Calculated properties

Task: estimate the OFR2 result for monoclinic Ga₂CoSr₂O₆ in No. 12 (remark: doubtful).
Answer: m_h* (harmonic average over directions) 6.032 m₀

Task: estimate the DFT (r2SCAN) result for triclinic CdZnCu₄Si₂S₄Se₄ in No. 1 (+1% strain along the [010] axis, no transverse cell relaxation).
Answer: m_h* (harmonic average over directions) 0.485 m₀, energy relative to the unstrained structure 0.670 meV per atom and uniaxial stress (+ tensile, − compressive) 1.208 GPa

Q: What does DFT-PBEsol give for cubic TlRhVLi in No. 216 (cell parameters taken from LiTaRhTl)?
A: The m_h* (harmonic average over directions) is 0.323 m₀, the G_Hill is 25.40 GPa, the VRH-averaged elastic modulus E is 70.63 GPa, the single-crystal elastic constant C11 is 135.7 GPa and the single-crystal elastic constant C12 is 93.01 GPa.

Task: estimate the DFT-PBEsol result for tetragonal B₂AsP in No. 115.
Answer: m_h* (harmonic average over directions) 0.261 m₀, G_Hill 143.7 GPa, VRH-averaged elastic modulus E 329.3 GPa, single-crystal elastic constant C11 361.1 GPa and single-crystal elastic constant C12 26.38 GPa